DFT results

HSE06, as a correction to r2SCAN+rVV10 gives the (010) surface of Sb3O2F5 (space group P2/c) a HSE06 ionization potential of the most stable surface of 7.32 eV and an E_vac − E_C (HSE06) of 2.36 eV. HSE06, as a correction to r2SCAN+rVV10 gives the (11-20) surface of HgInPSe (space group R3m) a HSE06 ionization potential of the most stable surface of 5.56 eV and an E_vac − E_C (HSE06) of 4.83 eV. HSE06, as a correction to r2SCAN+rVV10 gives a (110)-oriented surface of GaMg₂CuSe₄ (space group I4̄2m) a HSE06 ionization potential of the most stable surface of 6.16 eV and an E_vac − E_C (HSE06) of 3.75 eV. HSE06, as a correction to r2SCAN+rVV10 predicts that a (112)-oriented surface of B (space group Pnnm) (remark: about 0.4 eV less on a face of like energy) has a HSE06 ionization potential of the most stable surface of 5.88 eV and an E_vac − E_C (HSE06) of 3.67 eV.